Computed values

| compound | space group | case | method | lattice thermal conductivity in its best direction at 300 K by the Boltzmann equation in r2SCAN [W/(m K)] | mean lattice thermal conductivity with one isotope of each element at 300 K by the Boltzmann equation in r2SCAN [W/(m K)] | share of the heat-carrying phonons' scattering that is by four-phonon collisions at 300 K by the Boltzmann equation in r2SCAN [%] | free path beyond which half of the heat is carried at 300 K by the Boltzmann equation in r2SCAN [nm] | lattice thermal conductivity along a at 300 K by the Boltzmann equation in r2SCAN [W/(m K)] | lattice thermal conductivity along b at 300 K by the Boltzmann equation in r2SCAN [W/(m K)] |
|---|---|---|---|---|---|---|---|---|---|
| CsDySiS4 | P212121 | temperature: 300 | r2SCAN+rVV10 | 1.53 | 1.03 | 13.0 | 13.2 | 0.52 | 1.53 |